Calculated properties

Compound	Symmetry	Functional	Result
TmNi3Ga2	#191	r2SCAN	D<sub>calc</sub> 9.33 g/cm³; formation energy with respect to competing phases 10 meV/atom; D(E<sub>F</sub>) 0.44 per eV per atom
Cd<sub>3</sub>Hf<sub>2</sub>O<sub>7</sub>	Cmc2<sub>1</sub>, no. 36	r2SCAN	κ<sub>L</sub> along a at room temperature (BTE, r2SCAN) 2.54 W/m-K; r2SCAN lattice thermal conductivity κ<sub>L</sub> in the b direction at room temperature from the phonon Boltzmann equation 2.91 W/m-K; c-axis lattice thermal conductivity at room temperature from the Boltzmann transport equation with r2SCAN 2.92 W/m-K; phonon mean-free-path at a normalised accumulated thermal conductivity of 0.5 at room temperature (Peierls–Boltzmann equation, r²SCAN) 21.2 nm; direction-averaged phonon thermal conductivity of the isotopically pure crystal at room temperature from the Boltzmann transport equation with r2SCAN 2.80 W/m-K; 4ph scattering rate Γ<sub>4ph</sub> normalised by the total rate for heat-carrying modes at room temperature (BTE with r2SCAN force constants) 20.6 %
Nb<sub>8</sub>Fe	Fmmm, no. 69	r2SCAN	largest local moment 2.21 μ_B; saturation magnetisation μ_0M_s 0.00 T; magnitude of the spin polarization at the Fermi level 0.00 %; E(lowest non-FM order) − E(FM) -22 meV per magnetic atom
hexagonal BaTiSe<sub>3</sub>	-	r²SCAN+rVV10	heat of formation -1.77 eV/atom
Li<sub>2</sub>(OH)I	Pnma, no. 62	HSE06	calculated lowest direct bandgap 5.57 eV
Y<sub>4</sub>PtIn (111)	F-43m, no. 216	r2SCAN	surface energy γ 1.09 J/m²
NbPt<sub>5</sub>	Cmmm, no. 65	isotropic Eliashberg theory in r²SCAN	isotropic Eliashberg T<sub>c</sub> (r2SCAN) 0.0 K
Cs<sub>2</sub>LiMnO<sub>4</sub>	Cmc2<sub>1</sub>, no. 36	Boltzmann equation in r²SCAN+U	coherence fraction κ<sub>C</sub>/κ<sub>L</sub> at room temperature (r2SCAN+U, BTE) 16.51 %; mean fractional linewidth ⟨Γ/ω⟩ at room temperature from the r2SCAN+U phonon Boltzmann equation 4.26 %